Calculations on a Mn-for-Nb substitution in trigonal lithium niobate with HSE06 (remark: this charge state isn't settled) yield a distance from the Mn atom to its nearest neighbour, O (charge -4) of 2.06 Å and a displacement of the Mn atom from the lattice site (charge -4) of 0.05 Å.